When a surface N atom (bonded to 2 Si, and to Si of the adsorbate; 1.4 Å below the adsorbate-free surface's top heavy atom) beside the adsorbed product of the step N-H* + N-SiH3* → (N)2SiH2* + H2 (earlier: SiH3(NiPr2) binds at N-H and loses NiPr2 as HNiPr2) on (0001) surface of β-Si<sub>3</sub>N<sub>4</sub> with NH<sub>2</sub> and NH coverages of 6.0 and 6.0 nm⁻² (surface coverage 0.67 nm⁻²) is calculated with r2SCAN on r2SCAN+rVV10 geometries (remark: the product may have lower forms), the Bader charge of N (ground state) is -2.31 e and the Bader charge of N (with the core hole, counting its charge) is -1.73 e.